Computed values

aqueous cleavage of the Si-H bond of Si(OSiH3)(SiH3)2-H (a cluster model of silicon's native oxide) by F⁻ with NH4⁺, 3 extra explicit H2O, [preassociated etchant] = 1 M, associative mechanism by ωB97M-V/SMD//B3LYP-D4 (remark: this method missed its lab check; the change with temperature is unreliable) -> Gibbs energy of activation at 80 °C taken as the largest increase from the reactants or any preceding minimum 84.6 kJ mol⁻¹, log10 k (Eyring, per bond, k in s⁻¹, 80 °C, 1 M preassociated etchant) 0.4
cleavage of the Si–O bond in the cluster model Si(NH2)3–OSiH3 of silicon oxynitride by OH⁻ and N(CH3)4⁺ in water, 3 extra explicit H2O, [preassociated etchant] = 1 M, associative mechanism by ωB97M-V/SMD//B3LYP-D4 (remark: this method missed its lab check; the change with temperature is unreliable) -> Gibbs energy of activation at 80 °C taken as the largest increase from the reactants or any preceding minimum 68.3 kJ mol⁻¹, log10 k (Eyring, per bond, k in s⁻¹, 80 °C, 1 M preassociated etchant) 2.8
aqueous-phase Si–Cl cleavage through HF attack on a Si(SiH3)3–Cl cluster representing silicon after halogen etching, 4 additional explicit water molecules, 1 M etchant, associative mechanism by ωB97M-V/SMD//B3LYP-D4 (remark: this method missed its lab check; the change with temperature is unreliable) -> Gibbs energy of activation at 80 °C taken as the largest increase from the reactants or any preceding minimum 45.7 kJ mol⁻¹, decadic logarithm of the Eyring–Polanyi rate per bond in s⁻¹ at 80 °C with etchant at 1 mol dm⁻³ 6.1
aqueous Si-N bond scission in Si(OSiH3)(NH2)2-NHSiH3, a silicon oxynitride cluster, by HF in the presence of HCl, 3 extra explicit H2O, [preassociated etchant] = 1 M, associative mechanism by ωB97M-V/SMD//B3LYP-D4 (remark: this method missed its lab check; the change with temperature is unreliable; probably overstates the barrier, as another protonated group would leave first; ωB97M-V's Si-N barriers are far below those from measured etch rates) -> Gibbs energy of activation at 80 °C taken as the largest increase from the reactants or any preceding minimum 35.6 kJ mol⁻¹, log10 k (Eyring, per bond, k in s⁻¹, 80 °C, 1 M preassociated etchant) 7.6
Si–O bond-breaking reaction in H3PO4-assisted aqueous hydrolysis of a low-k organosilicate, modeled by the Si(CH3)F2-OSiH3 cluster, 3 additional explicit water molecules, 1 M etchant, associative mechanism by ωB97M-V/SMD//B3LYP-D4 (remark: this method missed its lab check; the change with temperature is unreliable) -> Gibbs energy of activation at 80 °C taken as the largest increase from the reactants or any preceding minimum 72.4 kJ mol⁻¹, decadic logarithm of the Eyring–Polanyi rate per bond in s⁻¹ at 80 °C with etchant at 1 mol dm⁻³ 2.2, Gibbs energy of activation at 160 °C taken as the largest increase from the reactants or any preceding minimum 89.0 kJ mol⁻¹, decadic logarithm of the Eyring–Polanyi rate per bond in s⁻¹ at 160 °C with etchant at 1 mol dm⁻³ 2.2
aqueous Ti(OH)3-OTi(OH)3 + HF2⁻ reaction (Ti–O cleavage, TiO2 cluster model), no further explicit solvent waters, etchant at 1 M, metal binds the new group first by ωB97M-V/SMD//B3LYP-D4 (remark: this method missed its lab check; the change with temperature is unreliable; the metal has fewer neighbors than in many solids, so may react far more easily than its film; the metal may hold too few waters; with so few waters the barrier may be far off; ωB97M-V's barriers on metals are below measured ones; forms with a further bridge, which can be much lower, were left out) -> Gibbs energy of activation at 80 °C taken as the largest increase from the reactants or any preceding minimum 45.8 kJ mol⁻¹, decadic logarithm of the Eyring–Polanyi rate per bond in s⁻¹ at 80 °C with etchant at 1 mol dm⁻³ 6.1
the aqueous cleavage of the Ge-Ge bond of GeH(OH)2-GeH3 (a cluster model of germanium) by HF with H3O⁺, 3 further explicit waters, etchant at 1 mol/L, its parts already together, associative path by ωB97M-V/SMD//B3LYP-D4 (remark: this method missed its lab check; the change with temperature is unreliable; ωB97M-V's barriers for Ge and SiGe are far above those from measured etch rates) -> activation free energy at 80 °C (largest rise from the reactants or any earlier minimum, on or off the pathway) 165.4 kJ mol⁻¹, log10 k (Eyring, per bond, k in s⁻¹, 80 °C, 1 M preassociated etchant) -11.6
reaction of H3O⁺(aq) with the low-k SiOCH model cluster Si(CH3)3-OH that hydrolyzes the Si–O bond, 3 more waters included explicitly, 1 mol dm⁻³ etchant, proceeds directly with no adduct by ωB97M-V/SMD//B3LYP-D4 (remark: this method missed its lab check; the change with temperature is unreliable; a lower path may exist; probably too high, as the hydronium must stay beside the bond) -> Gibbs energy of activation at 80 °C taken as the largest increase from the reactants or any preceding minimum 74.7 kJ mol⁻¹, decadic logarithm of the Eyring–Polanyi rate per bond in s⁻¹ at 80 °C with etchant at 1 mol dm⁻³ 1.8, Gibbs energy of activation at 160 °C taken as the largest increase from the reactants or any preceding minimum 86.0 kJ mol⁻¹, decadic logarithm of the Eyring–Polanyi rate per bond in s⁻¹ at 160 °C with etchant at 1 mol dm⁻³ 2.6
the aqueous cleavage of the Ge-O bond of Ge(OH)3-OSiH3 (a cluster model of SiGe's oxide) by H3PO4, 6 further explicit waters, etchant at 1 mol/L, associative path by ωB97M-V/SMD//B3LYP-D4 (remark: this method missed its lab check; the change with temperature is unreliable) -> Gibbs energy of activation at 80 °C taken as the largest increase from the reactants or any preceding minimum 64.0 kJ mol⁻¹, decadic logarithm of the Eyring–Polanyi rate per bond in s⁻¹ at 80 °C with etchant at 1 mol dm⁻³ 3.4, Gibbs energy of activation at 160 °C taken as the largest increase from the reactants or any preceding minimum 83.0 kJ mol⁻¹, decadic logarithm of the Eyring–Polanyi rate per bond in s⁻¹ at 160 °C with etchant at 1 mol dm⁻³ 2.9
aqueous Sn(OH)3-OSn(OH)3 + HF2⁻ reaction (Sn–O cleavage, SnO2 cluster model), with 4 extra explicit water molecules and 1 M etchant, route where the new group first attaches to the metal by ωB97M-V/SMD//B3LYP-D4 (remark: this method missed its lab check; the change with temperature is unreliable; the metal has fewer neighbors than in many solids, so may react far more easily than its film; the metal may hold too few waters; ωB97M-V's barriers on metals are below measured ones; forms with a further bridge, which can be much lower, were left out) -> Gibbs energy of activation at 80 °C taken as the largest increase from the reactants or any preceding minimum 52.1 kJ mol⁻¹, decadic logarithm of the Eyring–Polanyi rate per bond in s⁻¹ at 80 °C with etchant at 1 mol dm⁻³ 5.2
the aqueous cleavage of the Si-N bond of SiF3-NHSiH3 (a cluster model of silicon nitride) by F⁻, 4 further explicit waters, etchant at 1 mol/L, associative path by ωB97M-V/SMD//B3LYP-D4 (remark: this method missed its lab check; the change with temperature is unreliable; ωB97M-V's Si-N barriers are far below those from measured etch rates) -> Gibbs energy of activation at 80 °C taken as the largest increase from the reactants or any preceding minimum 47.8 kJ mol⁻¹, decadic logarithm of the Eyring–Polanyi rate per bond in s⁻¹ at 80 °C with etchant at 1 mol dm⁻³ 5.8